1. bilayer of α-In2Se3-type Al2Se3 (fourfold side down) with its upper layer shifted 5/6 of the cell's long diagonal from AbBcA AbBcA stacking, sites lettered from the bottom, anions in capitals, AbBcA BcCaB is at 1/3: r2SCAN+rVV10 (remark: not checked against measurements; rough, as the gap is nearly or fully closed) relative energy with respect to AbBcA BcCaB stacking 40.73 meV per unit cell, distance from the top atomic plane of the lower layer to the bottom atomic plane of the upper layer 3.663 Å, Δφ (electrostatic potential in vacuum, above minus below) -3809.6 mV
2. a bilayer of α-In2Se3-type Ga2Te3 (fourfold side down) in AbBcA AbBcA stacking, sites lettered from the bottom, anions in capitals: r2SCAN+rVV10 (remark: not checked against measurements; rough, as the gap is nearly or fully closed; a layer's own planes slip at some shifts, so it may keep its form only by symmetry) relative energy with respect to AbBcA BcCaB stacking 100.12 meV per unit cell, distance from the top atomic plane of the lower layer to the bottom atomic plane of the upper layer 4.246 Å, Δφ (electrostatic potential in vacuum, above minus below) -1232.6 mV